## Ir3 Y2 Zr1 in P4/mmm, tetragonal, (001)-plane biaxial strain: -1%
PBEsol results
average in-plane stress (σ_xx + σ_yy)/2 (tensile > 0): -2.597 GPa

## Cu1 Ti3 in Pm-3m, cubic, (110)-plane biaxial strain: +0.5%
PBEsol results
remark: doubtful
average in-plane stress (σ_xx + σ_yy)/2 (tensile > 0): 0.398 GPa

## Pd1 Sn4 in Ccce, orthorhombic, (001)-plane biaxial strain: +2%
r²SCAN results
average in-plane stress (σ_xx + σ_yy)/2 (tensile > 0): 1.051 GPa

## Cu1 P4 Pd3 Sr2 in P-4m2, tetragonal, (001)-plane biaxial strain: -3%
r²SCAN results
average in-plane stress (σ_xx + σ_yy)/2 (tensile > 0): -4.168 GPa

## Ga1 Hf2 O6 Rb1 in P4/mmm, tetragonal, (110)-plane biaxial strain: +1.5%
r²SCAN results
average in-plane stress (σ_xx + σ_yy)/2 (tensile > 0): 4.761 GPa

## L10 CoPt in P4/mmm, tetragonal, biaxially strained by +4.5% in the (001) plane, cell otherwise fixed
PBEsol results
average in-plane stress (σ_xx + σ_yy)/2 (tensile > 0): 19.94 GPa

## Bi3 S2 Sb1 Te4 in R3m, rhombohedral, biaxially strained by -3.6% in the (0001) plane, cell otherwise fixed
r2SCAN+D3(BJ) results
average in-plane stress (σ_xx + σ_yy)/2 (tensile > 0): -4.356 GPa

## Hf2 N4 Zr3 in P-3m1, trigonal, (0001)-plane biaxial strain: -1.5%
r²SCAN results
average in-plane stress (σ_xx + σ_yy)/2 (tensile > 0): -7.216 GPa

## Ga1 Pd1 Y1 in P-62m, hexagonal, (0001)-plane biaxial strain: -1.6%
r²SCAN results
average in-plane stress (σ_xx + σ_yy)/2 (tensile > 0): -2.373 GPa

## Al1 Bi2 Ga1 in Pmm2, orthorhombic, (001)-plane biaxial strain: -3%
r²SCAN results
average in-plane stress (σ_xx + σ_yy)/2 (tensile > 0): -2.267 GPa

## In3AlGaPAs4 in C2, -1.5% biaxial strain in the (100) plane
HSE06 results
remark: doubtful: the result may have an error that comes from the set-up or the analysis
average in-plane stress (σ_xx + σ_yy)/2 (tensile > 0): -1.206 GPa

## Ba6 O8 Sn1 in Fm-3m, cubic, (001)-plane biaxial strain: +1.5%
r²SCAN results
average in-plane stress (σ_xx + σ_yy)/2 (tensile > 0): 2.039 GPa